DFT results

r²SCAN+rVV10 run on Li₂NiMn₃O₈ (space group R3̄m) finished: V/N = 9.6 A^3/atom